DFT results

RuHf11 in Immm, No. 71, -1.2% (010) biaxial strain by DFT-r2SCAN -> electronic DOS in a window of about ±0.4 eV centered on the Fermi energy 0.963 states/eV per atom, E(ε) − E(0) 2.078 meV atom⁻¹, ⟨σ_∥⟩ (tension positive) -1.284 GPa
Cu2GeSeTe2 in Cmc2_1, No. 36 by DFT-PBEsol -> electronic DOS in a window of about ±0.4 eV centered on the Fermi energy 0.304 states/eV per atom
CrW2Te4Se2 in P3m1, No. 156, AFM stacking of FM (0001) layers by r2SCAN+rVV10 -> electronic DOS in a window of about ±0.4 eV centered on the Fermi energy 0.367 states/eV per atom, largest atomic spin magnetic moment 2.838 Bohr magnetons
Pt2Co in Immm, No. 71, moments aligned ↑↑↓↓ by DFT (LDA) -> electronic DOS in a window of about ±0.4 eV centered on the Fermi energy 1.552 states/eV per atom, largest atomic spin magnetic moment 1.663 Bohr magnetons, energy referenced to the solution from a parallel initial spin alignment 110.3 meV per Co atom
Fe2NiB in I-4, +0.5% uniaxial strain along [001] by DFT-HSE06 -> electronic DOS in a window of about ±0.4 eV centered on the Fermi energy 0.326 states/eV per atom, spin polarisation near the Fermi level -38.24 %, largest atomic spin magnetic moment 3.132 Bohr magnetons
InRh2Fe in P4/mmm, No. 123, moments aligned ↑↑↓ by MS0 -> electronic DOS in a window of about ±0.4 eV centered on the Fermi energy 0.517 states/eV per atom, spin polarisation near the Fermi level -25.73 %, largest atomic spin magnetic moment 3.390 Bohr magnetons, total energy with respect to the ferromagnetically initialised state 7.228 meV per Fe atom
BiS in P-3m1, No. 164, [1-100], [0001] shear strain component = +1.2% by DFT-r2SCAN (remark: doubtful) -> electronic DOS in a window of about ±0.4 eV centered on the Fermi energy 0.137 states/eV per atom
Ag2Ni4Mg5Li7 in Cm, No. 8, +1% biaxial strain in (001), no Poisson relaxation by DFT-HSE06 -> electronic DOS in a window of about ±0.4 eV centered on the Fermi energy 0.320 states/eV per atom
Sn5Mg2S5Se2 in R3m, No. 160 by DFT (LDA) -> electronic DOS in a window of about ±0.4 eV centered on the Fermi energy 0.066 states/eV per atom
Al8NbTi3 in Cm, No. 8 by rev-vdW-DF2 -> electronic DOS in a window of about ±0.4 eV centered on the Fermi energy 0.451 states/eV per atom
RhCoTiSi in Cmmm, No. 65, pressurized to 2.5 GPa by DFT-PBEsol -> electronic DOS in a window of about ±0.4 eV centered on the Fermi energy 0.648 states/eV per atom
Co2Ti2SiGe in Pmc2_1, No. 26, ordering with Pmc21 symmetry, 25% of pairs unlike by HSE12s -> electronic DOS in a window of about ±0.4 eV centered on the Fermi energy 0.476 states/eV per atom
Mo3Ti2Ta in I4/mmm, No. 139 by DFT-HSE06 -> electronic DOS in a window of about ±0.4 eV centered on the Fermi energy 1.133 states/eV per atom
NbCo6Ti5 in Cmmm by DFT-PBEsol -> electronic DOS in a window of about ±0.4 eV centered on the Fermi energy 1.165 states/eV per atom, spin polarisation near the Fermi level 10.30 %, Hill-averaged shear modulus G_H 46.40 GPa, VRH Young's modulus 128.3 GPa, largest atomic spin magnetic moment 0.879 Bohr magnetons, Hill-averaged Poisson ratio 0.382
Co6PtIrSi4 in Pm, No. 6, +1% biaxial strain in (001), no Poisson relaxation by DFT-PBEsol -> electronic DOS in a window of about ±0.4 eV centered on the Fermi energy 0.858 states/eV per atom, spin polarisation near the Fermi level -15.98 %, largest atomic spin magnetic moment 0.732 Bohr magnetons, E(ε) − E(0) 3.758 meV atom⁻¹, ⟨σ_∥⟩ (tension positive) 5.048 GPa
Mo3SnS2Se6 in P-6m2, No. 187 by r2SCAN+rVV10 -> electronic DOS in a window of about ±0.4 eV centered on the Fermi energy 0.189 states/eV per atom